Computed values

AlN, Si(N) defect, charge -1, atom: Si with 4 Al at 2.19 to 2.23 Å, part of the defect / r2SCAN ΔSCF (remark: such values missed their lab check; the frozen core may make Si's shifts 10 to 20% too large) / core-level Si 2p binding-energy shift (relative to Si on Al's site at charge +1): -7.36 eV / initial-state part of the Si 2p shift (relative to Si on Al's site at charge +1): -6.63 eV / final-state (screening) part of the Si 2p shift (relative to Si on Al's site at charge +1): -0.73 eV
amorphous AlF3 (a-AlF3), reaction Al* + 3 F* + 2 Sn(acac)2(g) → Al vacancy + AlF(acac)2(g) + 2 SnF(acac)(g) at a top Al atom (originally bonded to 5 F), cell area 1.39 nm² / r2SCAN+rVV10 (remark: this method missed its lab check on which materials etch; one site of one small amorphous model) / overall reaction energy per atom removed: 2.82 eV
gas-phase reaction Si(NMe2)3(NEtMe) → SiH(NMe2)3 + MeN=CHMe / r2SCAN-D4//PBE0-D3(BJ) (remark: not checked against measurements) / activation enthalpy at 298 K (one step): 288.8 kJ/mol
Al0.75Sc0.25N (wurtzite), Mg content 2.08% and Si content 2.08% of cation sites, relaxed lattice parameters and positions (zero stress), one Al34Sc12SiMgN48 SQS, no configurational averaging / r2SCAN+rVV10 / mean Bader charge of Al: 2.50 e / mean Bader charge of Sc: 1.88 e / mean Bader charge of Mg: 1.69 e / mean Bader charge of Si: 3.13 e / mean Bader charge of N: -2.34 e